First-principles data

r2SCAN+U shifted to the HSE06 gap predicts that LuCoO3 perovskite (space group Pnma) has a refractive index at 589 nm (along a) of 2.51, a refractive index at 589 nm (along b) of 2.46 and a refractive index at 589 nm (along c) of 2.45. r2SCAN+rVV10 shifted to the HSE06 gap gives HgGaTeCl (space group P3m1) a refractive index at 589 nm (across c) of 2.90 and a refractive index at 589 nm (along c) of 2.71. r2SCAN+rVV10 shifted to the HSE06 gap predicts that Rb$_2$LiAs (space group Cmcm) has a refractive index at 589 nm (along a) of 2.86, a refractive index at 589 nm (along b) of 2.92 and a refractive index at 589 nm (along c) of 2.91. r2SCAN+U+rVV10 shifted to the HSE06 gap predicts that FeF$_3$·9H$_2$O (space group R3) has a refractive index at 589 nm (across c) of 1.45 and a refractive index at 589 nm (along c) of 1.46.